First-principles data

monazite-type bismuth phosphate, Sn-for-Bi substitution
functional: HSE06 hybrid DFT
E(+/-) - E_VBM: 2.46 eV
E_CBM - E(+/-): 2.87 eV

cubic strontium titanate in Pm-3m, N-for-O substitution
functional: r²SCAN with HSE06 band edges
remark: The perfect crystal gains by a distortion that a defect or a carrier set off in another calculation, so it is probably unstable at 0 K, and these numbers are for the undistorted form
E(3+/2+) - E_VBM: 1.09 eV
E_CBM - E(3+/2+): 2.25 eV

AlGaInSb3 in Imm2, Si-for-Ga substitution
functional: HSE06 hybrid DFT
E(+/0) - E_VBM: 0.95 eV
E_CBM - E(+/0): 0.00 eV

monosodium phosphoramidate in P63, F-for-O substitution
functional: r²SCAN with HSE06 band edges
E(+/-) - E_VBM: 4.63 eV
E_CBM - E(+/-): 2.44 eV

strontium aluminate in P21, Mg-for-Al substitution, 2a position with (x, y, z) = (0.29, 0.66, 0.81)
functional: HSE06 hybrid DFT
E(0/-) - E_VBM: 1.19 eV
E_CBM - E(0/-): 4.77 eV

SiSeS in P21/c, N on Se's site
functional: r²SCAN+rVV10 with HSE06 band edges
remark: further charges may be stable
E(0/-) - E_VBM: 1.09 eV
E_CBM - E(0/-): 2.60 eV

hafnium trisulfide in Cmcm, N-for-S substitution, at (x, y, z) = (0.2, 0.91, 0.25), Wyckoff 8g
functional: HSE06 hybrid DFT
E(0/-) - E_VBM: 1.10 eV
E_CBM - E(0/-): 0.69 eV

BaAuSF in Cmme, O on F's site
functional: r²SCAN with HSE06 band edges
E(0/-) - E_VBM: 0.05 eV
E_CBM - E(0/-): 2.31 eV

ordered GaSb0.5P0.5 in I-42d, Sb-on-Ga antisite defect
functional: HSE06 hybrid DFT
E(2+/+) - E_VBM: 0.59 eV
E_CBM - E(2+/+): 1.01 eV
E(+/0) - E_VBM: 0.88 eV
E_CBM - E(+/0): 0.72 eV

monoclinic hafnium oxide in P21/c, complex formed by a Ba-for-Hf substitution and a Nb-for-Hf substitution
functional: r2SCAN meta-GGA
E(-/2-) - E_VBM: 3.59 eV
E(2-/3-) - E_VBM: 4.27 eV

half-Heusler titanium cobalt antimonide in F-43m, Te-for-Sb substitution
functional: r²SCAN with HSE06 band edges
remark: further charges may be stable
E(+/0) - E_VBM: 1.37 eV
E_CBM - E(+/0): 0.03 eV

Mg6SSe5 in C2/m, vacant Se site, at (x, y, z) = (0, 0.33, 0), Wyckoff 4g
functional: DD-RSH-CAM
remark: further charges may be stable
E(2+/+) - E_VBM: 2.44 eV
E_CBM - E(2+/+): 0.79 eV
E(+/0) - E_VBM: 2.55 eV
E_CBM - E(+/0): 0.68 eV